Calculated properties

Calculations on the recoil ejection of F from the surface of F/Mo(100) at a coverage of 1.3 atoms/nm² (outermost F atom with 2 F-Mo bonds to the surface, 5.767 eV recoil along the outward surface normal, 0.79 nm² cell, 0 K, single trajectory) with r²SCAN molecular dynamics (remark: the fragment may still share charge with the slab where its flight was stopped) yield a F_restoring on F at t = 7.25 fs of 2.68 eV/Å, a F_restoring on F at t = 15.54 fs of 2.37 eV/Å, a F_restoring on F at t = 23.63 fs of 1.71 eV/Å, a F_restoring on F at t = 35.03 fs of 1.03 eV/Å and a F_restoring on F at t = 48.22 fs of 0.43 eV/Å. With optB88-vdW//rev-vdW-DF2, we obtain for the reaction Si2Cl6* → SiCl2SiCl3* + Cl* on Si-terminated PtSi(011) (axes b < a < c) precovered with 3.8 CH2CHCH2 per nm² (1.58 nm² of surface per periodic cell) (remark: the same calculation in rev-vdW-DF2 missed its lab check on clean surfaces' barriers; the barrier may be too high, as the path starts above the reactants' lowest state; the barrier may be too low, as DFT didn't follow the whole path) an activation energy (E_a) relative to the adsorbed reactant state of 1.10 eV and an E_a,app (from the gas-phase reactant) of 0.24 eV.